Computed values

vapor-phase conversion of RhCl3 into RhH(SiH3)Cl3 via SiH4 oxidative addition | transition-state theory with Eckart tunneling on ωB97M-V//ωB97X-D3(BJ) (remark: this method missed its lab check on rates; a ground state's spin is unsure; overstated, as the saddle lies below the reactants; may be far slower at low pressure) | common logarithm of the limiting high-pressure reaction probability per collision at 100 °C 0.0 | common logarithm of the limiting high-pressure reaction probability per collision at 200 °C -0.3 | common logarithm of the limiting high-pressure reaction probability per collision at 300 °C -0.8 | common logarithm of the limiting high-pressure reaction probability per collision at 400 °C -1.3
β-Si3N4(0001) with 6.0 × 10¹⁴ cm⁻² OH and 6.0 × 10¹⁴ cm⁻² NH, reaction O-H* + MoCl5 → O-MoCl4* + HCl, 1.50 nm² cell, gas at 10 Pa | transition-state theory on r2SCAN+rVV10 (remark: this method missed its lab check on sticking probabilities; a higher saddle may lie on the way; the slab has a lower form) | decadic logarithm of the reaction probability per incident molecule at 250 °C -4.8
bare (110) face of tungsten, reaction Mo(CO)6 → Mo(CO)5* + CO* at a full inhibitor layer of (dimethylamino)trimethylsilane (bound by SiMe3(NMe2) → SiC5H14N* + ½ H2; 2.0 per nm²), less one molecule per cell,, 1.48 nm² cell, gas at 10 Pa | transition-state theory on r2SCAN+rVV10 (remark: not checked against measurements; an upper limit; with estimated vibrations) | decadic logarithm of the reaction probability per incident molecule at 250 °C 0.0
gas-phase reaction Si(CH3)2(N(CH3)2)2 + SiH(OSiH3)3 → SiH(CH3)2(N(CH3)2) + Si(OSiH3)3(N(CH3)2), second reactant: a molecular model of a hydride; surface modeled: silica | transition-state theory with Eckart tunneling on ωB97M-V//ωB97X-D3(BJ) (remark: not checked against measurements) | common logarithm of the limiting high-pressure reaction probability per collision at 100 °C -21.9 | common logarithm of the limiting high-pressure reaction probability per collision at 200 °C -19.0 | common logarithm of the limiting high-pressure reaction probability per collision at 300 °C -17.0 | common logarithm of the limiting high-pressure reaction probability per collision at 400 °C -15.6
the gas-phase reaction Si(CH3)3(OCH3) + HOSiH2OSiH2OH → Si(CH3)3(OSiH2OSiH2OH) + CH3OH, second reactant: a molecular model of a pair of neighbouring silanols; surface modeled: silica | transition-state theory with Eckart tunneling on ωB97M-V//ωB97X-D3(BJ) (remark: not checked against measurements; a proton relay through the neighboring OH wasn't searched, and can be far lower) | common logarithm of the limiting high-pressure reaction probability per collision at 100 °C -20.1 | common logarithm of the limiting high-pressure reaction probability per collision at 200 °C -17.4 | common logarithm of the limiting high-pressure reaction probability per collision at 300 °C -15.7 | common logarithm of the limiting high-pressure reaction probability per collision at 400 °C -14.5
gas-phase ligand-exchange reaction CuCl + SiH2I2 → CuI + SiH2ClI | transition-state theory with Eckart tunneling on ωB97M-V//ωB97X-D3(BJ) (remark: not checked against measurements; overstated, as the saddle lies below the reactants) | common logarithm of the limiting high-pressure reaction probability per collision at 100 °C -0.5 | common logarithm of the limiting high-pressure reaction probability per collision at 200 °C -1.2 | common logarithm of the limiting high-pressure reaction probability per collision at 300 °C -1.7 | common logarithm of the limiting high-pressure reaction probability per collision at 400 °C -2.1
gas-phase ligand-exchange reaction WOCl4 + Zn(C2H5)2 → WO(C2H5)Cl3 + Zn(C2H5)Cl | transition-state theory with Eckart tunneling on ωB97M-V//ωB97X-D3(BJ) (ωB97X-V for some structures) (remark: not checked against measurements; overstated, as the saddle lies below the reactants; another path may be far faster) | common logarithm of the limiting high-pressure reaction probability per collision at 100 °C -3.3 | common logarithm of the limiting high-pressure reaction probability per collision at 200 °C -4.0 | common logarithm of the limiting high-pressure reaction probability per collision at 300 °C -4.3 | common logarithm of the limiting high-pressure reaction probability per collision at 400 °C -4.6
amorphous Ta2O5 with 4.7 OH per nm², reaction O-H* + HfCp(NMe2)3 → O-Hf(C5H5)(NMe2)2* + HNMe2 (HfCp(NMe2)3 = (cyclopentadienyl)tris(dimethylamido)hafnium), 1.27 nm² cell, gas at 10 Pa | transition-state theory on rev-vdW-DF2//r2SCAN+rVV10 (remark: this method missed its lab check on sticking probabilities; an upper limit; no saddle was found; one patch of a glass that a learned potential made; the slab has a lower form) | decadic logarithm of the reaction probability per incident molecule at 250 °C 0.0
gas-phase abstraction Ru(C2H5)Cp(CO)2 + NH2 → Ru(CH3CH)Cp(CO)2 + NH3 | transition-state theory with Eckart tunneling on ωB97M-V//ωB97X-D3(BJ) (remark: not checked against measurements) | common logarithm of the limiting high-pressure reaction probability per collision at 100 °C -5.3 | common logarithm of the limiting high-pressure reaction probability per collision at 200 °C -5.1 | common logarithm of the limiting high-pressure reaction probability per collision at 300 °C -5.0 | common logarithm of the limiting high-pressure reaction probability per collision at 400 °C -4.8
bare Co(0001), reaction MoO2Cl2 → MoO2Cl* + Cl*, 0.84 nm² cell, gas at 10 Pa | transition-state theory on r2SCAN+rVV10 (remark: this method missed its lab check on sticking probabilities; an upper limit; no saddle was found) | decadic logarithm of the reaction probability per incident molecule at 250 °C 0.0
gas-phase abstraction Pt(CH3)2(cod) + CH3 → Pt(cyclo[CH2CH2CHCHCH2CHCHCH])(CH3)2 + CH4, cod: 1,5-cyclooctadiene | transition-state theory with Eckart tunneling on ωB97M-V//ωB97X-D3(BJ) (remark: not checked against measurements) | common logarithm of the limiting high-pressure reaction probability per collision at 100 °C -8.0 | common logarithm of the limiting high-pressure reaction probability per collision at 200 °C -7.3 | common logarithm of the limiting high-pressure reaction probability per collision at 300 °C -6.7 | common logarithm of the limiting high-pressure reaction probability per collision at 400 °C -6.3
bare TiN(100), reaction [C4H11O3Si]* + Ru(tmm)(CO)3 → [C4H11O3Si]Ru(tmm)(CO)2* + CO (Ru(tmm)(CO)3 = tricarbonyl(trimethylenemethane)ruthenium) at a full inhibitor layer of butyltrihydroxysilane (bound by Si(nBu)(OH)3 → SiC4H11O3* + ½ H2; 5.6 per nm²), 1.78 nm² cell, gas at 10 Pa | transition-state theory on optB88-vdW//r2SCAN+rVV10 (remark: not checked against measurements; from a constrained structure, not a true saddle; with estimated vibrations) | decadic logarithm of the reaction probability per incident molecule at 250 °C -81.8